Simulation summary

DFT-r2SCAN run on SrAgP in P6_3/mmc, hexagonal, T = 300 K finished: lattice thermal conductivity = 3.8 W/(m K), isotopically pure lattice thermal conductivity = 3.8 W/(m K), lattice thermal conductivity in 100 nm grains = 3.0 W/(m K), lattice thermal diffusivity = 2.2 mm²/s, isochoric heat capacity = 1.69 MJ/(m³ K), heat capacity weighted anharmonic linewidth percent of frequency = 1.3
DFT-r2SCAN run on Hf2TiNi2Pd2As4 in Pm, monoclinic, T = 300 K (remark: metallic, and in good metals electrons carry most of the heat; the lattice part leaves out scattering by electrons, so may be too high) finished: lattice thermal conductivity = 4.4 W/(m K), isotopically pure lattice thermal conductivity = 4.4 W/(m K), lattice thermal conductivity in 100 nm grains = 2.6 W/(m K), lattice thermal diffusivity = 1.8 mm²/s, isochoric heat capacity = 2.38 MJ/(m³ K), heat capacity weighted anharmonic linewidth percent of frequency = 1.3
DFT-r2SCAN run on LaAs2P3 in P2_1/m, monoclinic, T = 600 K finished: lattice thermal conductivity = 1.1 W/(m K), isotopically pure lattice thermal conductivity = 1.1 W/(m K), lattice thermal conductivity in 100 nm grains = 0.99 W/(m K), lattice thermal diffusivity = 0.63 mm²/s, isochoric heat capacity = 1.79 MJ/(m³ K), heat capacity weighted anharmonic linewidth percent of frequency = 4.5
r2SCAN+rVV10 run on alpha-anhydrous magnesium chloride, T = 600 K finished: lattice thermal conductivity (a) = 4.8 W/(m K), lattice thermal conductivity (b) = 4.8 W/(m K), lattice thermal conductivity (c) = 0.70 W/(m K)
r2SCAN+rVV10 run on Sr6N2Te3 in R-3c, rhombohedral, T = 300 K finished: lattice thermal conductivity (a) = 1.4 W/(m K), lattice thermal conductivity (b) = 1.4 W/(m K), lattice thermal conductivity (c) = 2.0 W/(m K)
DFT-r2SCAN run on SrGa4S7 in Pmn21, at 300 K finished: lattice thermal conductivity (a) = 0.72 W/(m K), lattice thermal conductivity (b) = 1.3 W/(m K), lattice thermal conductivity (c) = 1.1 W/(m K)
DFT-r2SCAN run on SrYAgSe2S in Cmcm, orthorhombic, T = 600 K finished: lattice thermal conductivity (a) = 1.1 W/(m K), lattice thermal conductivity (b) = 0.56 W/(m K), lattice thermal conductivity (c) = 0.71 W/(m K)
DFT-r2SCAN run on Ca7SnN6 in Ibam, orthorhombic, T = 600 K finished: lattice thermal conductivity (a) = 1.7 W/(m K), lattice thermal conductivity (b) = 1.9 W/(m K), lattice thermal conductivity (c) = 1.6 W/(m K)